CsRbTl$_2$Bi$_4$O$_8$ (C2) by DFT (PBE) => average bond length from Cs to its 4 closest atoms 3.007 angstrom